{"compound": "a-InGaZnO4 (cooling rate 3 K/ps)", "system": "O atom (neighbours In at 2.06 Å (which has 5 O), Zn at 2.07 Å (5 O), In at 2.19 Å (6 O), In at 2.55 Å (6 O)), quenched sample no. 6, free of defects", "method": "HSE06 ΔSCF on r2SCAN geometries", "remark": "not checked against measurements; a learned potential made the glass", "core-level O 1s binding-energy shift (relative to its element's mean in the defect-free film) [eV]": -0.69}
{"compound": "amorphous InGaZnO_x (In/Ga/Zn molar ratio 2/3/1)", "system": "O atom (neighbours Ga at 1.87 Å (which has 4 O), Ga at 1.93 Å (4 O), Ga at 1.94 Å (5 O); 2.69 Å from the defect) at an O vacancy (charge +2; the missing O was bonded to 1 In, 2 Ga and 1 Zn; nearest metals Zn at 2.2 Å, Ga at 2.3 Å, Ga at 2.3 Å, In at 2.5 Å and Ga at 3.3 Å)", "method": "HSE06 ΔSCF on r2SCAN geometries", "remark": "not checked against measurements; a learned potential made the glass; includes a lasting rearrangement of the glass; without the cell's charged background, about 0.2 eV higher per unit of positive charge", "core-level O 1s binding-energy shift (relative to its element's mean in the defect-free film) [eV]": 0.92}
{"compound": "amorphous Al2O3/amorphous In3GaZn2O8 heterostructure", "system": "O atom (bonded to 2 Al at 1.77 to 1.87 Å and 1 In at 2.16 Å; 2.4 Å from the defect's centre; 0.6 Å into the amorphous Al2O3 from the interface) at an O vacancy (charge 0; 0.4 Å into the amorphous Al2O3 from the interface) in a stack", "method": "r2SCAN ΔSCF on HSE06 geometries", "remark": "atoms' shifts narrowly missed their lab check; one small model of the interface", "core-level O 1s binding-energy shift (relative to the same atom without the defect) [eV]": -0.05}
{"compound": "silanol-terminated SiO2 (α-cristobalite, (101) face) with 4.9 single ≡Si–OH sites per nm²", "system": "O atom (in a molecule with no bond to the surface; bonded to H and C; accepting 2 H bonds from O, donating an H bond to O) of intact adsorbed tBuOH, coverage = 0.61/nm2", "method": "r2SCAN ΔSCF on r2SCAN+rVV10 geometries", "remark": "not checked against measurements", "core-level O 1s binding-energy shift (relative to O bonded to H and C in gaseous tBuOH) [eV]": 0.16, "initial-state part of the O 1s shift (relative to O bonded to H and C in gaseous tBuOH) [eV]": 1.36, "final-state (screening) part of the O 1s shift (relative to O bonded to H and C in gaseous tBuOH) [eV]": -1.20}
{"compound": "amorphous InGaZnO_x (In/Ga/Zn molar ratio 2/1/2)", "system": "O atom (neighbours Zn at 1.97 Å (which has 4 O), In at 2.04 Å (6 O), In at 2.09 Å (5 O)), quenched sample no. 6, free of defects", "method": "r2SCAN ΔSCF", "remark": "not checked against measurements; a learned potential made the glass", "core-level O 1s binding-energy shift (relative to its element's mean in the defect-free film) [eV]": -0.74}
{"compound": "amorphous indium zinc oxide with an atomic In:Zn ratio of 5:1", "system": "O atom (neighbours In at 2.09 Å (which has 5 O), In at 2.11 Å (6 O), In at 2.17 Å (6 O), In at 2.40 Å (7 O); 3.95 Å from the defect) at interstitial H (charge -1; as H on metal; nearest metals In at 1.8 Å, In at 1.9 Å, Zn at 2.2 Å, Zn at 3.5 Å and In at 3.5 Å)", "method": "LAK ΔSCF on r2SCAN geometries", "remark": "not checked against measurements; a learned potential made the glass; usually not the lowest form at this charge; without the cell's charged background, about 0.2 eV higher per unit of positive charge", "core-level O 1s binding-energy shift (relative to its element's mean in the defect-free film) [eV]": -0.49}
{"compound": "amorphous In-Zn oxide (In:Zn = 1:2)", "system": "O atom (neighbours Zn at 1.99 Å (which has 4 O), In at 2.08 Å (5 O), In at 2.14 Å (5 O); 2.47 Å from the defect) at an O vacancy holding one H (charge -1; as H on metal; the missing O was bonded to 2 In and 2 Zn; nearest metals In at 1.9 Å, Zn at 2.1 Å, Zn at 2.1 Å, In at 2.2 Å and Zn at 3.5 Å)", "method": "HSE06 ΔSCF on r2SCAN geometries", "remark": "not checked against measurements; a learned potential made the glass; it may ionize in a larger cell; metals trap two of the electrons, and in HSE06 such forms are almost never as stable as charge +1; without the cell's charged background, about 0.2 eV higher per unit of positive charge", "core-level O 1s binding-energy shift (relative to its element's mean in the defect-free film) [eV]": -0.61}
{"compound": "β-Ga2O3", "space_group": "No. 12", "system": "complex of an In-for-Ga substitution and a Ga self-interstitial, charge +3, on the Ga site with 4 O at 1.84 to 1.87 Å and the Ga site with 6 O at 1.94 to 2.07 Å, atom: O with 3 Ga at 1.90 to 2.06 Å and 1 In at 2.22 Å, 2.2 Å from the defect", "method": "r2SCAN ΔSCF", "remark": "such values missed their lab check", "core-level O 1s binding-energy shift (relative to the same site in the perfect crystal) [eV]": 1.49, "core-level O 1s binding-energy shift (relative to the mean over O's sites in the perfect crystal) [eV]": 1.59, "initial-state part of the O 1s shift (relative to the same site in the perfect crystal) [eV]": 1.50, "final-state (screening) part of the O 1s shift (relative to the same site in the perfect crystal) [eV]": -0.01}
{"compound": "amorphous indium zinc oxide with an atomic In:Zn ratio of 1:3", "system": "random atom, defectless", "method": "HSE06 ΔSCF on r2SCAN geometries", "remark": "not checked against measurements; a learned potential made the glass", "core-level O 1s binding-energy shift (relative to its element's mean in the defect-free film, mean over the 22 sites where it's bonded to 1 In and 3 Zn) [eV]": 0.11, "core-level O 1s binding-energy shift (relative to its element's mean in the defect-free film, mean over the 9 sites where it's bonded to 4 Zn) [eV]": 0.15, "core-level Zn 2p binding-energy shift (relative to its element's mean in the defect-free film, mean over 14 sites) [eV]": -0.02, "core-level Zn 2p binding-energy shift (relative to its element's mean in the defect-free film, lowest of 14 sites) [eV]": -0.42, "core-level Zn 2p binding-energy shift (relative to its element's mean in the defect-free film, highest of 14 sites) [eV]": 0.64, "scatter (1σ) of the core-level Zn 2p binding-energy shift (over 14 sites) [eV]": 0.27}
{"compound": "SiO2 layer on the (001) surface of silicon", "system": "O atom (bonded to 2 Si at 1.60 to 1.62 Å with an angle of 163°; 2.7 Å from the defect's centre; 3.8 Å into the amorphous SiO2 from the interface) at a Si dangling bond (backed by three O) with added CH3 (charge 0; 2.8 Å into the amorphous SiO2 from the interface) in a stack", "method": "PBEsol ΔSCF on HSE06 geometries", "remark": "atoms' shifts narrowly missed their lab check; one small model of the interface", "core-level O 1s binding-energy shift (relative to the mean line inside the amorphous SiO2 without the defect) [eV]": -0.35, "initial-state part of the O 1s shift (relative to the mean line inside the amorphous SiO2 without the defect) [eV]": -0.20, "final-state (screening) part of the O 1s shift (relative to the mean line inside the amorphous SiO2 without the defect) [eV]": -0.15}
{"compound": "m-ZrO2", "system": "complex of a Mg-for-Zr substitution and a Nb-for-Zr substitution, charge -1, atom: O with 1 Nb at 1.85 Å, 1 Mg at 2.11 Å and 1 Zr at 2.22 Å, 1.9 Å from the defect", "method": "HSE06 ΔSCF on r2SCAN geometries", "remark": "such values missed their lab check", "core-level O 1s binding-energy shift (relative to the same site in the perfect crystal) [eV]": 0.19, "core-level O 1s binding-energy shift (relative to the mean over O's sites in the perfect crystal) [eV]": -0.06}
{"compound": "alpha-Al2O3", "space_group": "R-3c", "system": "Ga on Al's site next to Hf on Al's site, charge +1, atom: O with 2 Al at 1.87 to 1.88 Å, 1 Ga at 2.11 Å and 1 Hf at 2.11 Å, 2.1 Å from the defect", "method": "HSE06 ΔSCF on r2SCAN geometries", "remark": "such values missed their lab check", "core-level O 1s binding-energy shift (relative to the perfect crystal) [eV]": 0.39}